Within rev-vdW-DF2, the CHNH/Mo(110) adsorption system (remark: this method missed its lab check) is found to have a formation energy (against CH4(g), NH3(g) and H2(g)) of -0.18 eV. an adsorbed oxygen atom on a rhodium (111) surface already bearing 1.3 acetylacetonate groups per square nanometer (1.57 nm² cell, acac: acetylacetonate) was studied in rev-vdW-DF2 (remark: this method missed its lab check on clean surfaces), where its formation energy (against H2O(g) and H2(g)) equals 0.21 eV. Within optB88-vdW//rev-vdW-DF2, cyclo[C(CH₃)(O)CHCHCHCH](ads) on Ru(0001) (remark: the same calculation in rev-vdW-DF2 missed its lab check) is found to have a formation energy (against CH4(g), H2O(g) and H2(g)) of 4.85 eV. Within RPBE//rev-vdW-DF2, adsorbed CH₃C(CH)OH on Si-terminated CoSi₂(111) (remark: the same calculation in rev-vdW-DF2 missed its lab check) is found to have a formation energy (against CH4(g), H2O(g) and H2(g)) of 3.79 eV. B atom adsorbed on the Cu(111) surface was studied in rev-vdW-DF2 (remark: this method missed its lab check), where its formation energy (against BH3(g) and H2(g)) equals 0.87 eV. F at an interstitial site in low-density amorphous InGaZnO₄, ρ = 4.75 g cm⁻³ (at a site where it rests at charge -1 as a fluoride ion, with F bonded to In at 2.26 Å, In at 2.28 Å, Fermi level at the conduction band minimum, against ½F2) was studied in r²SCAN (remark: a learned potential made the glass; not checked against measurements; one site in one model), where its formation energy (charge -1) equals -3.53 eV. Within optB88-vdW//rev-vdW-DF2, adsorbed Ta(CH₃)₂Cl on Si-terminated TaSi₂(101̄2) (remark: the same calculation in rev-vdW-DF2 missed its lab check; the surface itself rearranges) is found to have a formation energy (against Ta(s), CH4(g), HCl(g) and H2(g)) of -0.61 eV. adsorbed Al(C₂H₅)Cl on Al-terminated RuAl(100) was studied in rev-vdW-DF2 (remark: this method missed its lab check), where its formation energy (against Al(s), CH4(g), HCl(g) and H2(g)) equals -0.59 eV. Within RPBE//rev-vdW-DF2, CN on a NiSi(010) surface terminated by both Ni and Si atoms (indexed with b < a < c) (remark: the same calculation in rev-vdW-DF2 missed its lab check) is found to have a formation energy (against CH4(g), NH3(g) and H2(g)) of 2.62 eV. Within HISS, V_O near an interface of HfO₂/SiO₂/Si(001) (1.3 Å into the amorphous SiO2 from interface 4, the lower (001) face of Si against SiO2, at a site bonded to 2 Si, Fermi level at the VBM of Si, against O2 molecules) (remark: one site in one model; not checked against measurements) is found to have a formation energy (charge +2) of 6.52 eV, a formation energy (charge +1) of 6.79 eV and a formation energy (charge 0) of 6.02 eV. adsorbed Ni(PF₃)₂ on Si-terminated NiSi₂(111) was studied in r2SCAN+rVV10//rev-vdW-DF2 (remark: the same calculation in rev-vdW-DF2 missed its lab check), where its formation energy (against Ni(s), HF(g), PH3(g) and H2(g)) equals -5.17 eV. SiN(C(CH3)(NCH(CH3)2))(CH(CH3)2) adsorbed on Co/Si-terminated CoSi(100) was studied in optB88-vdW//rev-vdW-DF2 (remark: the same calculation in rev-vdW-DF2 missed its lab check), where its formation energy (against CH4(g), NH3(g), SiH4(g) and H2(g)) equals 4.81 eV. the CH₃CH₂CH₂CH₂/Ir(211) adsorption system was studied in RPBE//rev-vdW-DF2 (remark: the same calculation in rev-vdW-DF2 missed its lab check), where its formation energy (against CH4(g) and H2(g)) equals 2.75 eV. Within optB88-vdW//rev-vdW-DF2, SiCH₃ adsorbed on C54-TiSi₂(111) with Si termination (remark: the same calculation in rev-vdW-DF2 missed its lab check) is found to have a formation energy (against CH4(g), SiH4(g) and H2(g)) of 0.15 eV. Within RPBE//rev-vdW-DF2, adsorbed SiCl₂I on Si-terminated Mo₅Si₃(110) (remark: the same calculation in rev-vdW-DF2 missed its lab check) is found to have a formation energy (against HCl(g), SiH4(g), HI(g) and H2(g)) of -1.76 eV. CNH adsorbed on the Al/Rh-terminated RhAl(110) surface was studied in RPBE//rev-vdW-DF2 (remark: the same calculation in rev-vdW-DF2 missed its lab check), where its formation energy (against CH4(g), NH3(g) and H2(g)) equals 2.29 eV. Within optB88-vdW//rev-vdW-DF2, HfNI2 adsorbed on Hf/N-terminated HfN(100) (remark: the same calculation in rev-vdW-DF2 missed its lab check; the program warned about an electronic state) is found to have a formation energy (against Hf(s), HI(g), NH3(g) and H2(g)) of -5.92 eV. CHCC adsorbed on N-terminated ε-TaN(10-11) was studied in optB88-vdW//rev-vdW-DF2 (remark: the same calculation in rev-vdW-DF2 missed its lab check), where its formation energy (against CH4(g) and H2(g)) equals 3.26 eV. nitrogen vacancy near the Si₃N₄/Si(111) interface (2.2 Å into the amorphous Si3N4 from interface 2, at a site bonded to 3 Si, Fermi level at the VBM of Si, against N2 molecules) was studied in r²SCAN (remark: one site in one model; not checked against measurements), where its formation energy (charge +1) equals 4.55 eV, its formation energy (charge 0) equals 5.20 eV and its formation energy (charge -1) equals 4.58 eV. Within HISS, a-In-Ga-Zn-O (In:Ga:Zn = 4:2:3) containing an F_i defect (at a site where it rests at charge -1 as a fluoride ion, with F bonded to In at 2.25 Å, In at 2.31 Å, In at 2.47 Å, Fermi level at the conduction band minimum, against ½F2) (remark: a learned potential made the glass; not checked against measurements; one site in one model) is found to have a formation energy (charge -1) of -3.75 eV. Within HISS, H interstitial near the nitrided SiO₂/4H-SiC interface on the polar faces (1.2 Å into the amorphous SiO2 from interface 2, the C face, (000-1), of 4H-SiC against nitrided SiO2, bonded to 1 N at charge +1, bonded to 1 C at charge -1, Fermi level at the VBM of 4H-SiC, against H2 molecules) (remark: one site in one model; probably a metastable form; not checked against measurements) is found to have a formation energy (charge -1) of 1.89 eV. Within HSE06 (relaxed in HSE06), Cl on O's site in amorphous In-Ga-Zn oxide (In:Ga:Zn = 1:4:1) (at an O site originally bonded to Ga at 1.82 Å, Zn at 1.96 Å, In at 2.08 Å, Fermi level at the conduction band minimum, against ½Cl2 and ½O2) (remark: a learned potential made the glass; not checked against measurements; one site in one model; includes a lasting rearrangement of the glass) is found to have a formation energy (charge -1) of 3.04 eV. Within HSE06+D3(BJ), an S vacancy near the interface of amorphous SiO2 on monolayer MoS2 (1.5 Å into the monolayer MoS2 from interface 2, at a site bonded to 3 Mo, Fermi level at the VBM of monolayer MoS2, against orthorhombic S8) (remark: one site in one model; the defect moves or rebonds away from this site; not converged with the cell's size; not checked against measurements) is found to have a formation energy (charge +1) of 3.19 eV. a-In-Ga-Zn-O (In:Ga:Zn = 4:1:1) containing an O_i defect (at a site where it rests at charge 0 as a peroxide ion, with O bonded to In at 2.12 Å, In at 2.29 Å, and O bonded to Ga at 2.07 Å, In at 2.17 Å, In at 2.49 Å, Fermi level at the conduction band minimum, against ½O2) was studied in DD-PBE0 (remark: a learned potential made the glass; not checked against measurements, and a related check on crystals missed; one site in one model), where its formation energy (charge 0) equals 0.72 eV.